Computed values

At the r2SCAN+rVV10 on rescaled PBEsol geometries level, cleavage through a sheet of V on Co sites in the (0001) plane of Co in P63/mmc (4.78 V per nm² or 1 per 4 primitive cells of the plane, neutral cell, cut between atomic planes 1.98 Å apart) (remark: not checked against measurements) shows a change in work of separation per V solute atom vs. the undoped crystal, without surface relaxation of -0.01 eV, a σ$_{max}$ of the rigid traction–separation curve (estimated at the PBEsol peak position) of 35.7 GPa and a relative change in maximum cleavage stress compared with the pristine crystal, estimated at the PBEsol peak-stress separation of -3.2 %.